First-principles data

compound & symmetry & case & theory & result \\
\hline
Ti2AlN & P63/mmc & - & DFT-PBEsol & DOS within ~0.4 eV of EF 0.443 states/eV per atom \\
CSiSn2 & P-4m2 & - & DFT-r2SCAN & DOS within ~0.4 eV of EF 0.097 states/eV per atom \\
fcc Al & - & - & PBEsol+SOC & DOS within ~0.4 eV of EF 0.399 states/eV per atom \\
Cu4O2SSe & P2 & 1/1 SL & DFT-PBEsol & DOS within ~0.4 eV of EF 0.417 states/eV per atom \\
Ag2MgSnY2 & P3m1 & 1/1 SL & revTPSS & DOS within ~0.4 eV of EF 0.685 states/eV per atom \\
HfTiZr2N4 & P-6m2 & 2 + 2 superlattice & DFT-r2SCAN & DOS within ~0.4 eV of EF 0.281 states/eV per atom \\
Co2GeNi2Si3 & Pm & - & PW91 & DOS within ~0.4 eV of EF 0.349 states/eV per atom \\
CHfNZr & Pm & 2/2 SL & DFT-PBE & DOS within ~0.4 eV of EF 0.249 states/eV per atom \\
D019 AlTi3 & - & - & DFT-PBE & DOS within ~0.4 eV of EF 0.983 states/eV per atom \\
MoNbS2Se2 & Cm & 1/1 SL & GFN1-xTB (tight binding) & DOS within ~0.4 eV of EF 0.577 states/eV per atom; modulus of rigidity (Hill average) 36.35 GPa; isotropic Young's modulus in the Voigt–Reuss–Hill (VRH) scheme 91.77 GPa; highest Γ-point phonon frequency of the simulation cell 352.6 cm⁻¹; Poisson's ratio (Voigt–Reuss–Hill average) 0.262 \\
NbWRe & Cmme & 2 + 2 superlattice & TPSS & DOS within ~0.4 eV of EF 0.589 states/eV per atom \\
4H hexagonal Ag & - & - & DFT-PBE & DOS within ~0.4 eV of EF 0.278 states/eV per atom \\